Computed values

* orthorhombic Ta₁₀V₂O₇ (Amm2, orthorhombic): DFT-PBE enthalpy of formation -1.44 eV atom⁻¹
* tetragonal Na₂Au₂In (P4/mbm, tetragonal): DFT-r2SCAN net magnetic moment μ 0.00 Bohr magnetons per atom
* cubic Ba₂MgPoO₆ (Fm-3m, cubic): DFT-r2SCAN volume per atom 14.3 Å³/atom
* cubic plutonium hexaboride (Pm-3m, cubic): DFT-PBE net magnetic moment μ 0.00 Bohr magnetons per atom
* TaWFeB2 (Cmmm): DFT-r2SCAN volume per atom 10.8 Å³/atom
* tetragonal V₂OBr₂ (I4/mmm, tetragonal): r2SCAN+rVV10 maximum on-site magnetic moment 1.96 μ_B, magnetic polarization J 0.00 T, FM stabilisation energy against the most favourable competing order -350 meV per magnetic atom
* tetragonal Tb₂Pd₇Au₇ (P-42m, tetragonal): DFT-r2SCAN (remark: 4f moments left out) net magnetic moment μ 0.00 Bohr magnetons per atom
* tetragonal iron dioxide (I-42d, tetragonal), double counting: following, kelvin: 600: PBEsol+DMFT at 600 K, paramagnetic calculated energy gap of the paramagnetic state from dynamical mean-field theory 0.0 eV, maximum persistent local magnetic moment along one axis in the paramagnetic state (DMFT) 3.6 μ_B, largest DMFT instantaneous on-site magnetic moment (z component) 3.79 μ_B
* hexagonal LiNiN (P-6m2, hexagonal): DFT-r2SCAN incompressibility 77 GPa
* tetragonal Hf₅Ir₁₁Pd₂Pt₂ (P4/mmm, tetragonal): DFT-r2SCAN enthalpy of formation -0.90 eV atom⁻¹
* monoclinic BaSrMo₂O₈ (C2/c, monoclinic): DFT-HSE06 volume per atom 20.2 Å³/atom
* W2Be3Si (P63/mmc): DFT-r2SCAN G 169 GPa, E 410 GPa